Relaxed structures from a DFT study of the aqueous equilibrium [WO4]²⁻ + C7H6O3 ⇌ [WO2(C7H4O3)(OH)2]²⁻; ligand, in any protonation state: salicylate

They can include metastable forms and fragments. Learned potentials proposed many of the starting structures.

A dissolved species (7 C, 6 H, 7 O and 1 W atoms, charge -2, singlet), relaxed in B3LYP-D4 in a continuum of water:
21
pbc="F F F"
W 1.689 -0.685 -2.107
O 0.422 -1.232 -0.531
C -0.349 -0.591 0.331
C -1.355 -1.332 1
C -2.2 -0.733 1.924
C -2.074 0.635 2.22
C -1.088 1.373 1.577
C -0.217 0.796 0.631
C 0.818 1.667 -0.005
O 1.521 1.199 -0.98
O 0.987 2.835 0.406
H -1.446 -2.394 0.763
H -2.969 -1.333 2.42
H -2.738 1.111 2.944
H -0.974 2.436 1.796
O -0.045 -0.138 -2.917
O 3.17 -0.918 -0.803
O 1.801 -2.344 -2.664
O 2.554 0.235 -3.333
H 3.319 -0.143 -0.241
H -0.826 -0.444 -2.432

A dissolved species (7 C, 4 H, 6 O and 1 W atoms, charge -2, singlet), relaxed in B3LYP-D4 in a continuum of water:
18
pbc="F F F"
W 1.326 0.923 -2.644
O 0.2 -0.343 -1.559
C -0.237 -0.494 -0.304
C -1.024 -1.633 -0.032
C -1.518 -1.871 1.246
C -1.241 -0.977 2.292
C -0.469 0.149 2.031
C 0.044 0.414 0.746
C 0.864 1.639 0.525
O 1.327 1.849 -0.659
O 1.09 2.429 1.464
H -1.233 -2.323 -0.853
H -2.125 -2.761 1.431
H -1.628 -1.161 3.296
H -0.245 0.857 2.831
O 3.093 0.979 -2.536
O 1.068 -0.147 -4.037
O 0.709 2.473 -3.238

A dissolved species (7 C, 8 H, 8 O and 1 W atoms, charge -2, singlet), relaxed in B3LYP-D4 in a continuum of water:
24
pbc="F F F"
W 2.342 0.471 -2.582
O -1.787 -2.56 0.688
C -1.798 -1.307 1.193
C -2.677 -1.015 2.248
C -2.714 0.266 2.792
C -1.877 1.279 2.297
C -1.006 0.991 1.251
C -0.948 -0.294 0.681
C -0.005 -0.587 -0.439
O 0.012 -1.769 -0.916
O 0.737 0.346 -0.864
H -3.324 -1.809 2.627
H -3.403 0.48 3.614
H -1.909 2.282 2.727
H -0.348 1.765 0.852
O 3.484 0.448 -0.876
O 0.929 0.712 -3.622
O 2.223 -1.482 -2.443
O 2.205 2.419 -2.104
O 3.706 0.489 -3.677
H 2.995 0.549 -0.048
H -1.099 -2.552 -0.041
H 1.423 -1.779 -1.945
H 2.839 2.658 -1.413

A dissolved species (7 C, 6 H, 7 O and 1 W atoms, charge -2, singlet), relaxed in B3LYP-D4 in a continuum of water:
21
pbc="F F F"
W 1.008 0.851 2.495
O 0.942 1.042 0.436
C 0.211 0.56 -0.559
C 0.736 0.642 -1.87
C 0.023 0.161 -2.961
C -1.244 -0.42 -2.783
C -1.774 -0.5 -1.501
C -1.072 -0.021 -0.377
C -1.705 -0.119 0.968
O -1.003 0.193 2.007
O -2.891 -0.494 1.083
H 1.723 1.094 -2
H 0.455 0.235 -3.963
H -1.805 -0.802 -3.639
H -2.759 -0.944 -1.343
O 2.779 1.003 2.422
O 0.475 2.483 2.924
O 1.366 -1.44 1.604
O 0.771 -0.09 3.991
H 1.926 -1.453 0.811
H 1.839 -1.981 2.256

A dissolved species (7 C, 8 H, 8 O and 1 W atoms, charge -2, singlet), relaxed in B3LYP-D4 in a continuum of water:
24
pbc="F F F"
W 1.366 2.988 1.226
O -1.65 -2.272 0.954
C -1.36 -1.94 -0.323
C -1.851 -2.755 -1.356
C -1.572 -2.443 -2.684
C -0.802 -1.315 -3.008
C -0.315 -0.506 -1.986
C -0.58 -0.797 -0.635
C -0.052 0.082 0.447
O 0.639 1.092 0.118
O -0.319 -0.223 1.654
H -2.45 -3.63 -1.094
H -1.961 -3.086 -3.478
H -0.587 -1.074 -4.051
H 0.284 0.375 -2.219
O -0.389 3.203 1.511
O 2.115 4.114 2.369
O 2.969 1.74 1.235
O 1.62 3.76 -0.348
O 0.996 1.508 3.17
H -1.214 -1.575 1.523
H 2.796 0.873 0.843
H 1.847 1.1 3.393
H 0.468 0.78 2.737

A dissolved species (7 C, 8 H, 8 O and 1 W atoms, charge -2, singlet), relaxed in B3LYP-D4 in a continuum of water:
24
pbc="F F F"
W -1.917 2.617 1.21
O 1.953 0.688 -0.185
C 1.741 -0.621 -0.442
C 2.82 -1.396 -0.9
C 2.643 -2.748 -1.177
C 1.389 -3.355 -1.004
C 0.32 -2.589 -0.549
C 0.468 -1.221 -0.261
C -0.7 -0.424 0.224
O -0.483 0.818 0.472
O -1.822 -0.967 0.372
H 3.792 -0.914 -1.032
H 3.491 -3.338 -1.533
H 1.254 -4.417 -1.222
H -0.662 -3.045 -0.408
O -1.093 2.269 2.738
O -3.037 3.885 1.653
O -0.353 3.663 0.538
O -2.19 2.66 -0.846
O -3.209 1.164 1.194
H 1.072 1.048 0.127
H 0.325 3.779 1.219
H -2.975 2.153 -1.097
H -2.827 0.291 0.909

A dissolved species with 12 outer waters (7 C, 30 H, 19 O and 1 W atoms, charge -2, singlet), relaxed in B3LYP-D4 in a continuum of water:
57
pbc="F F F"
W 0.292 -0.067 -0.94
O -0.887 -1.114 0.392
C -1.558 -0.867 1.5
C -2.378 -1.899 2.019
C -3.117 -1.715 3.181
C -3.061 -0.494 3.874
C -2.255 0.525 3.38
C -1.498 0.371 2.202
C -0.661 1.507 1.733
O -0.044 1.421 0.613
O -0.572 2.551 2.43
H -2.409 -2.846 1.476
H -3.743 -2.529 3.555
H -3.641 -0.347 4.787
H -2.198 1.479 3.907
O -1.47 0.576 -1.618
O 1.803 -0.528 0.272
O 0.476 -1.5 -1.941
O 1.139 1.2 -1.825
H 2.231 0.229 0.744
H -2.248 0.004 -1.417
O 3.117 -4.214 -1.807
H 2.243 -4.22 -1.328
H 3.567 -5.034 -1.555
O 1.518 3.857 -1.266
H 1.546 3.912 -0.286
H 1.426 2.893 -1.458
O 1.614 3.824 1.534
H 1.836 4.578 2.1
H 0.761 3.444 1.888
O 3.16 1.531 1.479
H 3.404 1.313 2.39
H 2.648 2.374 1.546
O 1.467 -2.731 1.805
H 1.584 -1.877 1.309
H 0.674 -2.594 2.345
O 4.036 -1.692 -0.914
H 3.761 -2.583 -1.215
H 3.223 -1.298 -0.523
O 2.549 -3.652 -4.459
H 2.916 -4.36 -5.009
H 2.779 -3.908 -3.536
O -2.668 2.886 -0.709
H -2.558 2.974 0.249
H -2.194 2.053 -0.952
O -1.416 2.192 -3.883
H -1.23 3.046 -3.437
H -1.456 1.554 -3.134
O -3.751 -0.922 -1.071
H -3.726 -1.193 -0.139
H -4.525 -0.341 -1.131
O 0.722 -3.936 -0.605
H 0.945 -3.603 0.296
H 0.519 -3.114 -1.107
O -0.995 4.507 -2.241
H -0.095 4.336 -1.873
H -1.602 4.04 -1.622

A dissolved species with 12 outer waters (7 C, 30 H, 19 O and 1 W atoms, charge -2, singlet), relaxed in B3LYP-D4 in a continuum of water:
57
pbc="F F F"
W 0.343 -0.451 -1.228
O -0.811 -0.823 0.442
C -1.79 -0.187 1.061
C -2.683 -0.944 1.857
C -3.739 -0.336 2.525
C -3.939 1.051 2.431
C -3.057 1.81 1.671
C -1.979 1.221 0.981
C -1.049 2.091 0.217
O -0.216 1.566 -0.601
O -1.076 3.341 0.379
H -2.517 -2.02 1.929
H -4.418 -0.947 3.125
H -4.774 1.528 2.949
H -3.195 2.889 1.592
O -1.403 -0.44 -2.13
O 1.79 -0.183 0.098
O 0.747 -2.144 -1.493
O 1.139 0.389 -2.577
H 1.809 0.618 0.681
H -2.08 -1.07 -1.777
O 2.606 2.691 -2.145
H 2.048 1.893 -2.302
H 3.466 2.332 -1.877
O -1.101 -4 -0.518
H -0.877 -3.979 0.442
H -0.417 -3.418 -0.918
O 3.126 -3.441 -0.784
H 2.258 -3.134 -1.123
H 3.677 -2.628 -0.856
O 2.092 -2.44 1.674
H 1.918 -1.582 1.216
H 2.525 -2.961 0.964
O 3.512 -0.478 -3.622
H 2.623 -0.164 -3.327
H 3.915 0.293 -4.048
O -2.721 1.88 -2.699
H -2.232 1.044 -2.497
H -3.366 1.626 -3.374
O -1.054 4.399 2.919
H -1.111 4.002 2.018
H -1.683 3.885 3.445
O 4.256 -0.87 -0.947
H 4.116 -0.712 -1.907
H 3.414 -0.558 -0.536
O -0.252 -3.781 2.122
H 0.597 -3.285 1.98
H 0.017 -4.625 2.513
O 1.951 1.958 1.773
H 2.83 1.996 2.178
H 1.889 2.772 1.21
O -3.182 -2.342 -1.204
H -2.49 -2.977 -0.887
H -3.571 -1.976 -0.394
O 1.588 4.079 0.063
H 1.919 3.625 -0.747
H 0.616 3.917 0.062
